Computed values

Calculations on V3Mn3Sn2 in P-6m2 (+1.6% biaxial strain in the (0001) plane) with DFT-PBEsol yield a lattice parameter along the a axis of 5.583 Å, a unit-cell edge length c of 4.228 Å, a volumetric mass density of 8.074 g/cc, a mean distance to the closest neighbouring atom of 2.533 Å, a minimum first-shell coordination distance d_min of V of 2.450 Å and a maximum first-shell V–neighbour separation r_max of 3.133 Å. With DFT-PBEsol, we obtain for trigonal Sn3C2Ge in #156 a cell volume per atom of 19.5 Å^3/atom. Calculations on MgTe in P63mc (+1% uniaxial strain along [11-20]) with DFT-PBEsol yield a mean strain normal to the load axis of -0.364 %. Calculations on tetragonal CaSn2ZnO4 in #99 with PBE+D3(BJ) (remark: doubtful) yield a directional harmonic mean hole mass ⟨1/mh*⟩⁻¹ of 1.032 m_e.